With HISS, we obtain for Al₃GaAs₂PSb (Pm, monoclinic) a HV (empirical estimate) of 6.981 GPa, a polycrystalline longitudinal sound velocity of 5.869 km s⁻¹, a polycrystalline transverse sound velocity of 3.397 km s⁻¹ and a Debye temperature (elastic) of 392.0 K.